DFT results

* BaCu₂GeTe₄ (P3₁21, No. 152): r²SCAN+rVV10 magnetization M 0.0 μ_B/atom
* CdAlAsSe (P3m1, No. 156): DFT (r2SCAN) magnetization M 0.0 μ_B/atom
* Ba₂AgBi (Fm-3m, No. 225): HSEsol magnetization M 0.0 μ_B/atom
* Be₄GeO₆ (P3, No. 143): hybrid DFT (HSE06) magnetization M 0.0 μ_B/atom
* Y₃Sc₄Se₈ (R-3m, No. 166): DFT (r2SCAN) magnetization M 0.0 μ_B/atom
* Cs₂SiTe₃ (C2/m, No. 12): r²SCAN+rVV10 magnetization M 0.0 μ_B/atom
* Ge₂₄Se₅ (Imm2, No. 44): DFT (r2SCAN) magnetization M 0.0 μ_B/atom
* InCl (Fm-3m): optB86b-vdW magnetization M 0.0 μ_B/atom
* LaSc₃Te₆ (Cmc2₁, No. 36): hybrid DFT (HSE06) magnetization M 0.0 μ_B/atom
* CuScO2 (Pna21): DFT (r2SCAN) magnetization M 0.0 μ_B/atom
* ZrNbN₂ (R-3m, No. 166): DFT (r2SCAN) magnetization M 0.0 μ_B/atom
* Lu₄SiAsSe₂ (I-4m2, No. 119): DFT-PBEsol magnetization M 0.0 μ_B/atom
* KBa₅Hf₅NbO₁₈ (Pmmm, No. 47): DFT (r2SCAN) magnetization M 0.0 μ_B/atom
* Zn₃SbI₃ (Pmn2₁, No. 31): DFT (r2SCAN) magnetization M 0.0 μ_B/atom
* RaPrCuS₃ (Pnma, No. 62): r²SCAN+rVV10 (remark: 4f moments left out) magnetization M 0.0 μ_B/atom
* Sc₂CuSi₃ (P-6m2, No. 187): DFT (r2SCAN) magnetization M 0.0 μ_B/atom
* Li6Mg2SnSe6 (R-3): DFT (r2SCAN) magnetization M 0.0 μ_B/atom
* NaLiMo₂O₂Br₂F₈ (P-1, No. 2): rev-vdW-DF2 magnetization M 0.0 μ_B/atom
* K₂MgAu₂ (Immm, No. 71): r²SCAN+rVV10 magnetization M 0.0 μ_B/atom
* MgBe₂O₃ (Imm2, No. 44): HSEsol magnetization M 0.0 μ_B/atom
* AuInBiAs (P-3m1, No. 164): optB86b-vdW magnetization M 0.0 μ_B/atom
* Sc₃ZnB₄ (Pmmm, No. 47): DFT (r2SCAN) magnetization M 0.0 μ_B/atom
* Li₃NiIr₅Zn (Cm, No. 8): DFT-PBEsol magnetization M 0.0 μ_B/atom
* Zn₂SiAs₃ (Imm2, No. 44): DFT (r2SCAN) magnetization M 0.0 μ_B/atom